DFT results

Calculations on ordered Sn₀.₅Ge₀.₅ (space group P6₃/mmc, No. 194) with PET-OMAD-S (machine-learned potential) yield an enthalpy of formation of 0.15 eV per atom. Calculations on ordered Hg₀.₅Zn₀.₅Se (space group P3m1, No. 156) with LDA (remark: doubtful: it includes the strain energy of another functional's geometry) yield an enthalpy of formation of -0.33 eV per atom. Calculations on FeAuOSe (space group Cmme, No. 67) with GGA-PBEsol (remark: doubtful: it includes the strain energy of another functional's geometry) yield an enthalpy of formation of -0.26 eV per atom. With AM05, we obtain for intermetallic TiWAl₂Co₂ (space group P-4m2, No. 115) (remark: doubtful: it includes the strain energy of another functional's geometry) an enthalpy of formation of -0.25 eV per atom. With GGA-PBE, we obtain for Ge₂Sb₂Te₅ (GST) (space group Cm, No. 8) an enthalpy of formation of -0.07 eV per atom. When Ge2Sb2Te5 (layered tetradymite-like, P-3m1) is measured, the formation enthalpy is -96.16 kJ/mol (298 K, silver-saturated, extrapolated from 455-505 K, EMF of galvanic cells). Calculations on zirconium titanium nitride (Zr₂TiN₃) (space group I4/mmm, No. 139) with SevenNet-0 (machine-learned potential) yield an enthalpy of formation of -1.70 eV per atom. With PET-MAD-S 1.6 (machine-learned potential), we obtain for GaAlAsSb (space group Cm) an enthalpy of formation of -0.36 eV per atom. Calculations on intermetallic CoNi₂Cu₃Sn₂ (space group Pm, No. 6) with MACE-MPA-0 (machine-learned potential) yield an enthalpy of formation of -0.02 eV per atom.